Simulation summary

Q: What does HISS give for interstitial N₂ in a-InGaZnO with In:Ga:Zn = 2:1:1 (remark: a learned potential made the glass; not checked against measurements; a lower hop is often missed; one hop doesn't show how mobile it is)?
A: The standard deviation of the lowest single-hop N₂ migration barrier over void-adjacent sites in charge state 0 is 1.26 eV.